Hg3Cu6As4S12 (R3, no. 146), neutral As on the S site (As_S) (site 4 of 4), 25-atom supercell / GGA-PBE / mean radial shift ⟨Δr⟩ of the defect's first neighbours (negative if inward) 0.033 angstrom / maximum host-atom displacement 0.213 angstrom
PbCdSSe (R3m, no. 160), (11-20)-oriented surface, slab thickness = 6.1 Å / GGA-PBEsol / average nearest-neighbor distance 2.596 angstrom / z_max − z_min of the slab's atomic positions 4.857 angstrom / minimum interatomic distance 2.480 angstrom
ilmenite lithium niobate, (10-11)-oriented surface, slab thickness = 8.7 Å / GGA-PBE / VBM depth below vacuum 7.32 eV
PtHfSi2 (Pmn21, no. 31), Ge on the Si site (Ge_Si) (next to 3 Hf, 4 Pt and 3 Si), site fraction 1/16 / GGA-PBEsol / energy of substitution 0.52 eV
Hg2SeTe (P3m1, no. 156), (11-20)-oriented surface, slab thickness = 9.1 Å / LDA / VBM depth below vacuum 5.51 eV
cubic SrF2 (Fm-3m), Ca substituting for Sr, 1 in 8 / LDA (remark: doubtful: it includes the strain energy of another functional's geometry) / energy of substitution 0.09 eV
Sn2HfSSe5, two-dimensional crystal / HSE / computed band-gap energy 1.08 eV
K3RbH4 (Pm-3m) / TPSS / mh* (harmonic average over directions) 1.145 m_0
hexagonal sodium bismuthide (P63/mmc, no. 194), (0001)-oriented surface, slab thickness = 8.4 Å / PET-MAD-S 1.6 (machine-learned potential) / surface energy σ 0.37 J/m²
diyttrium carbide electride, (11-20)-oriented surface, slab thickness = 5.3 Å / LDA (remark: doubtful: it includes the strain energy of another functional's geometry) / surface energy σ 1.54 J/m²
SnGeO4 (Pmn21, no. 31), (100)-oriented surface, slab thickness = 9.3 Å / LDA / surface energy σ 2.00 J/m²
modderite (cobalt arsenide), (001)-oriented surface, slab thickness = 8.8 Å / GGA-PBE / magnetization M 0.00 Bohr magnetons per atom
rubidium bromide (Immm, no. 71), Ca on the Rb site (Ca_Rb), doped at 1 in 16, biaxially strained by +3% in the (110) plane / r²SCAN (remark: doubtful) / net spin magnetic moment per cell 0.088 Bohr magnetons / highest spin moment of any atom 0.001 Bohr magnetons
Li2TiGeO5 (P4/nmm) / GGA-PBEsol / mean high-frequency relative permittivity 3.775
SnBeAs2 (R3m, no. 160), (11-20)-oriented surface, slab thickness = 4.0 Å / GGA-PBE / average nearest-neighbor distance 2.319 angstrom / z_max − z_min of the slab's atomic positions 2.505 angstrom / minimum interatomic distance 2.206 angstrom
Al6MoTi (C2/m, no. 12) / LDA / electronic density of states near the Fermi level (within about 0.2 eV) 0.265 states/eV per atom
CdSnSb2 (P3m1), (11-20) surface, 6.9 Å film / PET-OMat-S (machine-learned potential) / surface energy σ 0.29 J/m²
wurtzite boron phosphide, (10-10)-oriented surface, slab thickness = 11.0 Å / GGA-PBEsol / VBM depth below vacuum 4.99 eV
IrRu2 (Immm, no. 71) / GGA-PBE / E_form 0.00 eV per atom
silica (Cm, no. 8), neutral missing O atom (v_O) (site 8 of 14), 36-atom supercell / HSE06@PBE / computed largest energy gap near the Fermi level 6.547 eV / computed ε(lowest unoccupied) − ε(highest occupied) 6.547 eV; vs measured: undoped SiO2 (hexagonal, P3121): band gap = 8.9 eV (direct)
Si5C (I-4m2, no. 119) / GGA-PBEsol / electronic density of states near the Fermi level (within about 0.4 eV) 0.100 states/eV per atom
SnInAg (P3m1, no. 156) / PET-OMat-S (machine-learned potential) (remark: doubtful: it relaxed to a cell whose proportions differ from the given one's by over 8%) / atomic volume 24.1 Å3/atom
CoFeTa9S6 (P-6, no. 174) / r²SCAN (remark: doubtful) / atomic volume 17.8 Å3/atom
Pt3W (I4/mmm, no. 139) / EAM (force field) / atomic volume 15.9 Å3/atom